Simulation summary

At the DFT-r2SCAN level, wurtzite Ga0.75Sc0.25N alloyed with Lu at 12.5% of the cation sites (zero stress, single Ga30Sc12Lu6N48 SQS, homogeneous polarization switching via the nonpolar h-BN-like phase) (remark: not checked against measurements) shows a ΔE_sw (switching barrier) of 190.8 meV per formula unit, a total energy change on polarization reversal with the dopant configuration frozen of 3.4 meV per formula unit and a spontaneous polarization P_s (half the switched charge along c) of 109.9 μC/cm2.
According to DFT-r2SCAN, wurtzite GaN alloyed with Mg and Ta at 33.3% and 16.7% of the cation sites, respectively (cell relaxed to zero stress, single Ga24Mg16Ta8N48 SQS, lowest-energy polarization inversion path found with no imposed uniformity, 48 f.u.) (remark: not checked against measurements) has a ΔE_sw (switching barrier) of 46.7 meV per formula unit.